DFT results

Calculations on RbSc$_4$Zr$_2$B$_{10}$O$_2$ [P$\bar{6}$m2] with r2SCAN meta-GGA yield a net spin moment of 0.00 Bohr magnetons per atom.

Calculations on Hf3Re3N [Fd-3m] with r2SCAN meta-GGA yield a net spin moment of 0.00 Bohr magnetons per atom.

With r2SCAN meta-GGA, we obtain for CoGeO$_4$ [I4$_1$md] a net spin moment of 0.17 Bohr magnetons per atom.

With r2SCAN+rVV10, we obtain for half-Heusler MgPdSb a net spin moment of 0.00 Bohr magnetons per atom.

With HSE06 hybrid DFT, we obtain for MgZn$_5$O$_6$ [C2] a net spin moment of 0.00 Bohr magnetons per atom.

With r2SCAN+rVV10, we obtain for Hg$_2$CdTeS$_2$ [Cc] a net spin moment of 0.00 Bohr magnetons per atom.

With r2SCAN meta-GGA, we obtain for B33 nitinol [Cmcm] a net spin moment of 0.00 Bohr magnetons per atom.

Calculations on Zr3Ni4Sn3 [I-4m2] with r2SCAN meta-GGA yield a net spin moment of 0.00 Bohr magnetons per atom.

Calculations on Sn5Sb6 [R-3m] with DFT (PBEsol) yield a net spin moment of 0.00 Bohr magnetons per atom.

Calculations on beryllium bicarbonate [C2/c] with r2SCAN+rVV10 yield a net spin moment of 0.00 Bohr magnetons per atom.

Calculations on Cu$_2$SiSeS$_2$ [Cmc2$_1$] with HSE06+D3 yield a net spin moment of 0.00 Bohr magnetons per atom.

Calculations on K2MgNiCu3F2 [P4/nmm] with r2SCAN meta-GGA yield a net spin moment of 0.00 Bohr magnetons per atom.

Calculations on bismuth scandate [Pca2$_1$] with r2SCAN meta-GGA yield a net spin moment of 0.00 Bohr magnetons per atom.

With r2SCAN+rVV10, we obtain for Sr2PtBON [P4/nmm] a net spin moment of 0.00 Bohr magnetons per atom.

Calculations on Lu$_2$Pt$_2$O$_7$ [Fd$\bar{3}$m] with r2SCAN meta-GGA yield a net spin moment of 0.00 Bohr magnetons per atom.

Calculations on Ba$_{12}$Zn$_{12}$PdZrS$_{28}$ [I4/m] with HSEsol yield a net spin moment of 0.00 Bohr magnetons per atom.